Calculated properties

Formula; System; Theory; Remark; Decimal log of the ratio of uptake rates on TiN(100) and on Si3N4 at 150 °C; Decimal log of the ratio of uptake rates on TiN(100) and on Si3N4 at 250 °C
bare TiN(100) versus amorphous Si3N4 with 4.3 NH2 and 4.3 NH per nm²; "initial uptake of RuO4 after the inhibitor pyrrole (100 Pa; a full layer wherever it stays), precursor at 10 Pa"; transition-state theory on rev-vdW-DF2//r2SCAN+rVV10 (no better than guessing on published processes); "this method missed its lab check on sticking probabilities; first steps on ideal surfaces, not a film's selectivity; one patch of a glass that a learned potential made; the slab has a lower form; this approach missed its lab check on selectivity; uptake on Si3N4 is rough; uptake on TiN(100) may be too high"; 9.5; 9.0